r2SCAN+rVV10 gives LaYO$_3$(100) covered by NbGe$_2$(10$\bar{1}$0) a d$_{min}$ (film–substrate) of 1.95 Å and an interfacial dipole energy of 1.13 eV. r2SCAN+rVV10 gives Fm-3m ThN(110) on Ia-3 In2O3(110) a d$_{min}$ (film–substrate) of 2.16 Å and an interfacial dipole energy of -0.84 eV.